Computed values

compound & space group & system & theory & Sb isomer shift relative to InSb [mm/s] & Sb Mössbauer quadrupole coupling constant e²qQ [mm/s] & principal EFG component V_zz at the Sb site [×10²¹ V/m²] & η_Q(Sb) \\
\hline
TiSbSe3 & Pnma & 121Sb Mössbauer spectrum & r2SCAN+rVV10 & -5.09 & 9.39 & -21.4 & 0.26 \\